When ordered In0.5Al0.5N [P3m1, #156] ([0001] axis strained uniaxially by +1.5%) is calculated with PBEsol, the average lateral strain is -0.391 %.
We ran LDA on Si7C [P-43m, #215] (remark: doubtful: it includes the strain energy of another functional's geometry) and found that its formation energy from the elements is 0.18 eV/atom.
We ran r2SCAN+rVV10 on HfSiN2O [Cc, #9] and found that its me* is 0.52 m0.
We ran PBE on Co2Pd [P-3m1, #164] and found that its formation energy from the elements is 0.08 eV/atom.
We ran PBE on PbSn2In3Li2 [Pmmm, #47] (under biaxial strain of -0.75% in the (001) plane) and found that its density of states at the Fermi energy is 0.435 states/eV per atom and its direction-averaged in-plane stress σip (positive for tension) is -0.387 GPa.
We ran LDA on ordered In0.5Ga0.25Al0.25N [R3m, #160] (remark: doubtful: it includes the strain energy of another functional's geometry) and found that its formation energy from the elements is -0.64 eV/atom.
We ran PBEsol on Au3AsS3 [R3c, #161] and found that its cell volume per atom is 20.6 Å³ per atom.
We ran PBEsol on K5F3Cl2 [R-3m, #166] (P = 3 GPa) and found that its harmonic average of the effective mass of holes over crystal directions is 1.996 m0.
We ran WC on ordered In0.5GaAl0.5O3 [R3, #146] (under biaxial strain of -1.5% in the (0001) plane, other dimensions fixed) and found that its me* is 0.26 m0.
When tin monoxide [Cmc21, #36] (P = 3 GPa) is calculated with optB88-vdW, the calculated band-gap energy is 1.02 eV. In experiments on SnO (P4/nmm) at ambient pressure, the band gap is 0.7 eV (indirect, optical absorption).
When CoFe4 [Fmmm, #69] (+4.5% shear deformation between [100] and [010]) is calculated with PBEsol, the magnetization M is 2.19 μ_B/atom.
When ordered Sn0.5Ge0.5Se2 [P2/m, #10] (under biaxial strain of -3% in the (100) plane) is calculated with PBE+D3(BJ) (remark: doubtful), the density of states within about 0.2 eV of the Fermi energy is 0.169 states/eV per atom and the strain energy per atom is 17.28 meV/atom.